Calculated properties

Compound & Case & Functional & Remark & Result \\
\hline
a free-standing (-111) film of 5 cation layers cut from monoclinic (P21/c) HfO2 & with 1 × (O added as a peroxide) on each face per 44 Å² cell & one-shot HSE06 on r2SCAN+rVV10 orbitals and geometries & not checked against measurements & surface energy (mean of both faces, relative to the crystal and free O2 at 0 K) 1.28 J/m2; energy relative to the bulk monoclinic (P21/c) phase and free O2 at 0 K 348.6 meV per cation; energy change from the bare film (per O added as a peroxide, taking up O2, negative if favorable) 0.414 eV; change in ionisation energy from the bare film (from the bulk band edge, mean of both faces) 0.18 eV \\
isolated slab with 4 metal-atom layers built from bulk P21/c ZrO$_{2}$ in the (001) orientation & double-sided H$_{2}$O adsorption, 2 per side per 27 Å² cell & HSE06 on r2SCAN+rVV10 geometries & the same calculation in r2SCAN+rVV10 missed its lab check & surface energy (mean of both faces, relative to the crystal and free H2O at 0 K) 0.02 J/m2; energy change from the bare film (per H2O taken up, negative if favorable) -1.198 eV \\